{"compound": "the reaction CH3F* → CH3* + F* on Si-terminated Mo3Si(110)", "method": "optB88-vdW//rev-vdW-DF2", "remark": "the same calculation in rev-vdW-DF2 missed its lab check; a structure isn't fully relaxed", "Ea from the adsorbed reactant [eV]": 0.83, "transition-state energy referenced to the vapour-phase reactant [eV]": 0.48}
{"compound": "bare (0001) face of ruthenium", "system": "reaction [C5H6O2]H* + Ta(NMe2)5 → [C5H6O2]Ta(NMe2)4* + HNMe2 (Ta(NMe2)5 = pentakis(dimethylamido)tantalum) at a full inhibitor layer of acetylacetone (enol) (bound by Hacac → C5H7O2* + ½ H2; 2.5 per nm²), less one molecule per cell,, 1.57 nm² cell", "method": "r2SCAN+rVV10", "remark": "not checked against measurements", "transition-state level, with the zero of energy at the separated reactants [eV]": -0.59, "energy barrier with respect to the adsorbed state [eV]": 0.58, "energy change of reaction from isolated reactants to adsorbed products [eV]": -1.35, "ΔE_rxn (separated reactants → separated products) [eV]": -0.51}
{"compound": "Ru-Al compound Ru₂Al₃", "space_group": "I4/mmm", "system": "migration of the Cl interstitial, at the highest saddle for diffusion within the (001) plane, Cl next to 5 Al and 1 Ru, host Ru displaced off the lattice sites", "method": "r2SCAN", "energy ħω of the lower of the two Cl modes transverse to the diffusion path (frozen lattice) [meV]": 36, "higher vibrational energy ħω of Cl perpendicular to the migration path (host atoms fixed) [meV]": 62}
{"compound": "Al(CH₃)₂ClI(ads) → Al(CH₃)₂Cl(ads) + I(ads) on Al-terminated θ-phase CuAl₂(001)", "method": "harmonic transition-state theory on r2SCAN+rVV10//rev-vdW-DF2", "remark": "the same calculation in rev-vdW-DF2 missed its lab check on barriers; the saddle has no imaginary mode on a rigid slab", "log10 k_fwd (s⁻¹) at 200 °C": 12.0, "log10 k_fwd (s⁻¹) at 300 °C": 11.9, "log10 k_fwd (s⁻¹) at 400 °C": 11.9, "common logarithm of the rate constant of the back reaction in s⁻¹ per site, at 300 °C and unit coverages": 9.1}
{"compound": "isolated system of one neutral manganese atom and one neutral arsenic atom", "system": "lowest electronic state found, relative to the separate atoms", "method": "scalar-relativistic CCSD(T)", "remark": "not checked against measurements; less sure, as one determinant describes the pair poorly", "potential energy of interaction with the atoms 1 Å apart [eV]": 106.7, "potential energy of interaction with the atoms 1.1 Å apart [eV]": 67.46, "potential energy of interaction with the atoms 1.2 Å apart [eV]": 43.16}
{"compound": "gallium nitride GaN", "system": "point defect N_Ga, net spin 0 μB at charge 0 and 1 μB at charge -1, in a metastable form at charge 0", "method": "HISS + one-dimensional multiphonon theory with HSE06 coupling", "remark": "from an extrapolated curve; other routes probably dominate; depends on where the coupling is taken; such values missed their lab check badly, and real capture can be far faster", "hole-capture cross section of the -1 charge state at room temperature, direct multiphonon process [cm²]": 1.3e-18}
{"compound": "isolated system of one neutral magnesium atom and one neutral rhenium atom", "system": "lowest electronic state found", "method": "scalar-relativistic r2SCAN", "highest occupied molecular orbital (HOMO) energy at r = 1.2 Å [eV]": -3.60, "highest occupied molecular orbital (HOMO) energy at r = 1.3 Å [eV]": -3.33, "highest occupied molecular orbital (HOMO) energy at r = 1.4 Å [eV]": -3.73, "highest occupied molecular orbital (HOMO) energy at r = 1.5 Å [eV]": -4.00, "highest occupied molecular orbital (HOMO) energy at r = 1.6 Å [eV]": -4.36, "highest occupied molecular orbital (HOMO) energy at r = 1.8 Å [eV]": -3.89}
{"compound": "Rh", "space_group": "Fm3̄m", "system": "in biaxial tension in (100), equal strains in the plane, free along its normal", "method": "PBEsol", "remark": "past the first instability in r2SCAN", "true stress averaged over the two in-plane directions at ε_biax = 8% [GPa]": 24.3, "true stress averaged over the two in-plane directions at ε_biax = 9.5% [GPa]": 25.3, "true stress averaged over the two in-plane directions at ε_biax = 10% [GPa]": 25.2, "true stress averaged over the two in-plane directions at ε_biax = 10.5% [GPa]": 24.9, "true stress averaged over the two in-plane directions at ε_biax = 11% [GPa]": 24.2, "true stress averaged over the two in-plane directions at ε_biax = 12% [GPa]": 20.5}
{"compound": "amorphous indium-zinc oxide (1:1 In:Zn)", "system": "O atom (neighbours In at 2.07 Å (which has 5 O), Zn at 2.12 Å (4 O), In at 2.21 Å (6 O), In at 2.55 Å (5 O); 2.93 Å from the defect) at an O vacancy (charge +2; the missing O was bonded to 3 In; nearest metals In at 1.9 Å, In at 2.1 Å, In at 2.6 Å, Zn at 2.9 Å and Zn at 3.3 Å), 1 eV broadening, energy scale calibrated to ZnO's measured peak", "method": "r2SCAN with a full core hole", "remark": "not checked against measurements; a learned potential made the glass", "O K-edge XAS peak cross-section (1st of 2 peaks) [Mb]": 0.99, "O K-edge absorption cross section at the 2nd of 2 peaks [Mb]": 0.98}
{"compound": "gaseous Zn(GeH3)Cl⁻", "system": "doublet, anion of: chloro(germyl)zinc", "method": "ωB97X-D3(BJ)", "zero-point energy correction [eV]": 0.617, "smallest harmonic wavenumber [1/cm]": 33, "highest harmonic vibrational frequency [1/cm]": 2020}
{"compound": "molybdenum silicide MoSi₂", "space_group": "I4/mmm", "system": "point defect Niᵢ", "method": "PBEsol on r2SCAN geometries", "remark": "not checked against measurements; may not be converged with the cell's size", "solution energy of Ni relative to bulk Ni [eV]": 1.70}
{"compound": "the gas-phase dissociative electron attachment e⁻ + HSCH2CH2SH → HSCH2CH2S + H⁻", "system": "parent molecule: 1,2-ethanedithiol", "method": "ωB97M-V//ωB97X-D3(BJ)", "remark": "not checked against measurements", "thermochemical threshold at 0 K [eV]": 2.92}
{"compound": "Ga₀.₇₅Sc₀.₂₅N (wurtzite), Y content 12.5% of cation sites", "system": "stress-free, one quasi-random Ga30Sc12Y6N48 cell, uniform polarization reversal through the layered hexagonal structure", "method": "PBEsol", "Ps = ΔP/2 along the c axis [μC/cm²]": 106.9}
{"compound": "gas-phase reaction Ti(NMe2)4 + HF → TiF(NMe2)3 + HNMe2", "method": "ωB97M-V//PBE0-D3(BJ)", "remark": "not checked against measurements; the reactants first form a complex; the barrier from the reactants' complex may be much higher", "ΔH^‡ at 298 K for one step, referenced to isolated reactants [kJ/mol]": -38.9, "one-step Gibbs activation energy at 298 K and 1 bar with respect to the free reactants [kJ/mol]": 6, "one-step Gibbs activation energy at 500 K and 1 bar with respect to the free reactants [kJ/mol]": 36, "one-step Gibbs activation energy at 700 K and 1 bar with respect to the free reactants [kJ/mol]": 66}
{"compound": "tetragonal (P42/nmc) Hf0.5Zr0.5O2 with Al on 6.25% of the cation sites and Ta on 6.25% of the cation sites", "system": "stress-free, one quasi-random Hf14Zr14Al2Ta2O64 cell", "method": "PBEsol", "remark": "not checked against measurements; the tetragonal cell is distorted, and is tetragonal only on average", "min(apc, bpc, cpc) [angstrom]": 5.043, "bpc (apc ≤ bpc ≤ cpc) [angstrom]": 5.075, "longest cell edge in the pseudocubic setting [angstrom]": 5.227}
{"compound": "gaseous PH2(NMe2)⁺", "system": "doublet, cation of: (dimethylamino)phosphine", "method": "ωB97X-D3(BJ)", "centre-to-ligand P–H distance [angstrom]": 1.407, "distance between P and N [angstrom]": 1.668, "H-P-H bond angle [°]": 104, "θ(H–P–N) [°]": 102}
{"compound": "α-quartz SiO₂", "system": "(B_Si + C_O) complex, charge -1, spin 1, about C1 symmetry", "method": "DD-PBE0 on HSE06 geometries", "integrated spin density summed over all B sites [electrons]": 0.00, "integrated spin density summed over all C sites [electrons]": 1.69, "integrated spin density summed over all O sites [electrons]": 0.21, "integrated spin density summed over all Si sites [electrons]": 0.09}
{"compound": "Cl-terminated Si(100)-(2×1), one Cl per dimer atom", "system": "etch step (*Ge)2SiCl2 → the surface without it + SiCl2(g) (SiCl2 leaving; once the site has reacted with 1 Cl2; Ge in place of three of the site's Si neighbours), 1.18 nm² cell", "method": "HSE06-D3(BJ)//r2SCAN+rVV10", "remark": "r2SCAN+rVV10 missed its lab check on barriers; includes the strain of a crowded layer; the saddle may be that of another motion", "Ea [eV]": 1.17, "backward barrier from the adsorbed product state [eV]": 0.00, "Ea,overall (largest rise from any state to a later one, incl. desorption) [eV]": 1.54}
{"compound": "gas-phase reaction ZrCl3(OiPr) → ZrCl3 + OiPr", "method": "PBE0-D3(BJ)", "Zr-L bond length in the reactant (L = leaving ligand, bound through O) [angstrom]": 1.859, "summed Wiberg-Mayer bond order to the departing ligand": 1.20, "relaxed force constant of the bond that breaks [N/m]": 468, "atoms-in-molecules (AIM) charge on the leaving ligand in the reactant [e]": -0.53, "De (frozen fragment geometries) [kJ/mol]": 518}
{"compound": "F at the coincidence interface of Rh(111) with N-terminated TiN(111)", "system": "one solute atom per 1.00 nm², matched at 16:13 surface cells, rotated by 13.9°, TiN strained by -0.4% and -0.4%", "method": "r2SCAN", "remark": "this method missed its lab check; an idealized interface, with no sites tried inside the TiN; a lower, rearranged form isn't counted; the host has moments that may be an artifact", "ΔW_sep per solute atom (Rice-Wang), solute on the TiN fracture surface, negative for embrittlement [eV]": -3.25, "change in work of separation per unit area, solute on the TiN fracture surface [J/m2]": -0.52}
{"compound": "the reaction cyclo[CH2CH2CH2CH2CH]* → cyclo[CH2CH2CH2CHCH]* + H* on Mo(111)", "method": "r2SCAN+rVV10//rev-vdW-DF2", "remark": "not checked against measurements", "reaction energy with each species adsorbed separately [eV]": -0.66}
{"compound": "amorphous In-Ga-Zn oxide (In:Ga:Zn = 3:1:1)", "system": "In atom (bonded to 5 O; 3.88 Å from the defect) at interstitial H (charge +1; as a hydroxyl; nearest metals Ga at 2.6 Å, In at 2.6 Å, In at 2.6 Å, In at 3.0 Å and Zn at 3.2 Å)", "method": "r2SCAN", "remark": "such values missed their lab check, which had only other elements; a learned potential made the glass", "C_Q (e²qQ/h) of ¹¹⁵In [MHz]": 149, "EFG asymmetry parameter η": 0.86}
{"compound": "monoclinic HfO2", "space_group": "P21/c", "system": "Si on Hf's site next to interstitial F, charge -1, C1 symmetry, local vibrational mode: the 3rd highest of 4", "method": "HSE06 at r2SCAN's lattice", "remark": "its lab check passed, but had no case like this", "ν_harm [1/cm]": 978}
{"compound": "free-standing (110) slab of tetragonal (P42/nmc) ZrO₂ with 6 cation layers", "system": "indexed on a 3.6 × 3.6 × 5.2 Å cell, with 1 × (O replaced by NH) on each face per 26 Å² cell", "method": "HSE06 on r2SCAN+rVV10 geometries", "remark": "this method missed its lab check; it may have no barrier to the lower form; sensitive to the arrangement of H; only metastable; the k-mesh can miss a band edge", "IE from the bulk valence band edge (two-face mean) [eV]": 7.87}